Simulation summary

Compound  Space group  Theory  Result
tetragonal InPt$_2$Rh  I4/mmm, tetragonal  DFT-r2SCAN  mean Pt Bader volume 17.8 Å3; mean Rh Bader volume 15.2 Å3; mean In Bader volume 13.2 Å3
tetragonal Ga$_2$IrRu  P4/mmm, tetragonal  DFT-r2SCAN  mean Ru Bader volume 16.0 Å3; mean Ir Bader volume 18.1 Å3; mean Ga Bader volume 10.2 Å3
trigonal Sb$_2$Se  P$\bar{3}$m1, trigonal  r2SCAN+rVV10  mean Sb Bader volume 28.8 Å3; mean Se Bader volume 29.5 Å3
C6H15BrN3NaO3  P31c  r2SCAN+rVV10  mean Na Bader volume 8.7 Å3; mean C Bader volume 6.0 Å3; mean O Bader volume 15.2 Å3; mean N Bader volume 15.4 Å3; mean H Bader volume 4.4 Å3; mean Br Bader volume 36.7 Å3
orthorhombic NbRbSe$_3$  Cmc2$_1$, orthorhombic  r2SCAN+rVV10  mean Rb Bader volume 27.4 Å3; mean Nb Bader volume 13.5 Å3; mean Se Bader volume 33.6 Å3
Sc2MgHfP4  P2/m  DFT-r2SCAN  mean Sc Bader volume 10.5 Å3; mean Mg Bader volume 5.7 Å3; mean Hf Bader volume 13.2 Å3; mean P Bader volume 27.4 Å3
tetragonal AlPt$_9$V$_2$  P4/mmm, tetragonal  DFT-r2SCAN  mean V Bader volume 9.1 Å3; mean Pt Bader volume 17.1 Å3; mean Al Bader volume 5.4 Å3
orthorhombic BMnW  Pmma, orthorhombic  DFT-r2SCAN  mean W Bader volume 13.5 Å3; mean Mn Bader volume 9.7 Å3; mean B Bader volume 8.7 Å3
orthorhombic La$_{12}$Ni$_5$Zn  Immm, orthorhombic  DFT-r2SCAN  mean La Bader volume 29.5 Å3; mean Ni Bader volume 23.7 Å3; mean Zn Bader volume 37.9 Å3
orthorhombic F$_2$NiO$_4$  Pca2$_1$, orthorhombic  r2SCAN+rVV10  mean Ni Bader volume 8.2 Å3; mean O Bader volume 13.2 Å3; mean F Bader volume 14.2 Å3
rhombohedral CHfInZr  R3m, rhombohedral  DFT-r2SCAN  mean Hf Bader volume 14.3 Å3; mean Zr Bader volume 15.1 Å3; mean In Bader volume 28.2 Å3; mean C Bader volume 14.4 Å3
tetragonal Au$_4$In$_3$Sr$_2$Zn  P$\bar{4}$m2, tetragonal  DFT-r2SCAN  mean Sr Bader volume 20.5 Å3; mean Au Bader volume 29.4 Å3; mean Zn Bader volume 17.9 Å3; mean In Bader volume 22.2 Å3